Calculated properties

compound	symmetry	case	functional	remark	result
HfN	Fm-3m	Ar trapped at a vacancy of N	RPBE on rescaled r2SCAN geometries	not checked against measurements; the small cell strains the interstitial, raising its energy	log₁₀(N_vac/N_host) for a trapped Ar fraction of 0.5 at T = 100 °C -47.1; log₁₀(N_vac/N_host) for a trapped Ar fraction of 0.5 at T = 400 °C -26.1; log₁₀(N_vac/N_host) for a trapped Ar fraction of 0.5 at T = 800 °C -16.3
t-HfO₂ (100) slab in vacuum (P42/nmc, 8 cation layers)	-	clean (2×1) slab, indexed to a 3.6 Å × 3.6 Å × 5.2 Å cell	r2SCAN+rVV10	not checked against measurements; it may have no barrier to the lower form; only metastable; the k-mesh can miss a band edge	depth of the valence band maximum below the higher of the two surface vacuum levels 6.76 eV; depth of the valence band maximum below the lower of the two surface vacuum levels 5.16 eV; electron affinity (EA) at the higher-vacuum-level face 3.92 eV; χ (surface with lower E_vac) 2.32 eV; calculated VBM–CBM gap (counting any surface states) 2.84 eV
TiN(100) with 3 F substituted for each N at 8.4 per nm², from the bare surface	-	recoil ejection of F from the surface, 7.522 eV primary knock-on atom F in the topmost position, 1 F–Ti bond to the slab, directed along the normal toward vacuum, 0.71 nm² cell, 0 K, one simulation	r2SCAN molecular dynamics	the fragment may still share charge with the slab where its flight was stopped	outward normal displacement of F at t = 6.35 fs 0.54 Å; outward normal displacement of F at t = 13.54 fs 1.07 Å; outward normal displacement of F at t = 20.4 fs 1.50 Å; outward normal displacement of F at t = 29.74 fs 2.02 Å; outward normal displacement of F at t = 40.13 fs 2.54 Å; outward normal displacement of F at t = 51.31 fs 3.05 Å
single Sn adatom on bare CoSi2(111), ending in a Si-Co-Si trilayer	-	-	r2SCAN+rVV10	-	minimum adatom–Co distance at the TS of the lowest-barrier hop 2.61 Å; zTS − z_top(clean) for the lowest-barrier hop 1.89 Å; net atomic charge from Bader analysis at the saddle of the easiest hop 0.51 e; adatom spin moment magnitude (Hirshfeld) at the lowest-barrier hopping saddle point 0.00 μB
a-In–Ga–Zn–O with cation ratio In:Ga:Zn = 2:1:2	-	H on metal at an O vacancy holding two H (charge +2)	HSE06 on r2SCAN geometries	such values missed their lab check, which had only other elements; a learned potential made the glass; some sites aren't minima in HSE06; some sites include a lasting rearrangement of the glass	²H nuclear quadrupole coupling constant C_Q (mean absolute value, 7 sites) 0.056 MHz; ²H quadrupole coupling e²qQ/h (C_Q), smallest magnitude among 7 sites 0.031 MHz; magnitude of the ²H NQCC C_Q, highest of 7 sites 0.076 MHz; standard deviation (1σ) of the magnitude of the ²H quadrupolar coupling constant C_Q over 7 sites 0.017 MHz
Co/Ir(100), single adatom at a close-packed step	-	-	transition-state theory on RPBE with r2SCAN+rVV10's prefactor	the same calculation in r2SCAN+rVV10 missed its lab check on barriers; the prefactor is assumed, and may be tenfold off	rate constant k(25 °C) per path for descent of the step by the exchange mechanism 5.8e-12 s⁻¹; rate constant k(100 °C) per path for descent of the step by the exchange mechanism 3.8e-07 s⁻¹; rate constant k(250 °C) per path for descent of the step by the exchange mechanism 0.12 s⁻¹; rate constant k(400 °C) per path for descent of the step by the exchange mechanism 130 s⁻¹
α-Al₂O₃	R3̄c, No. 167	C–vacancy complex (C_{O}–V_{O}), total spin moment of 1 μB in the +3 charge state and 0 μB in the +2 charge state	DD-r2SCAN	it has rearranged away from the named sites; one charge is never the lowest (negative U); such values missed their lab check	vertical emission energy for radiative electron capture at charge state +3 5.11 eV; vertical optical transition energy for electron ionization at q = +2 8.47 eV; vertical emission energy for radiative hole capture at charge state +2 1.68 eV; vertical excitation energy from the VBM to the defect level, initial charge state +3 5.04 eV
cassiterite (SnO₂)	-	In–N complex (In_{Sn}–N_{O}), charge +3, spin 1/2, about C1 symmetry, nucleus: Sn with 6 O at 2.01 to 2.16 Å, 3.18 Å from the atom with the most spin	HSE06 hybrid DFT	the isotropic part lacks core polarization	A(¹¹⁹Sn) principal value (smallest in magnitude) 20.0 MHz; intermediate-magnitude principal value of the ¹¹⁹Sn hyperfine tensor 22.7 MHz; largest-magnitude principal value of the ¹¹⁹Sn hyperfine tensor 25.2 MHz